First-principles data

rearranged form of amorphous HfO2 with F, then modified (O replaced by 2 F: 2.5 per nm²), recoil ejection of HfF4 from the surface, kick along the outward normal to the group HfF4 as a whole with ligands that it shared with its neighbours, which has 1 Hf-F, 1 Hf-O and 3 F-Hf bonds to the surface and whose Hf lies 1.86 Å below the highest atom, 1.19 nm² cell at 0 K, one trajectory after a recoil of 9.157 eV by r2SCAN molecular dynamics (remark: may be off, as the trajectory didn't conserve energy well; a learned potential made the glass) -> kinetic energy of the HfF$_4$ centre-of-mass motion normal to the surface after 20.04 fs 7.43 eV, kinetic energy of the HfF$_4$ centre-of-mass motion normal to the surface after 44.04 fs 4.74 eV, kinetic energy of the HfF$_4$ centre-of-mass motion normal to the surface after 74.04 fs 2.70 eV, kinetic energy of the HfF$_4$ centre-of-mass motion normal to the surface after 116.04 fs 1.49 eV, kinetic energy of the HfF$_4$ centre-of-mass motion normal to the surface after 167.04 fs 1.08 eV, kinetic energy of the HfF$_4$ centre-of-mass motion normal to the surface after 224.04 fs 0.86 eV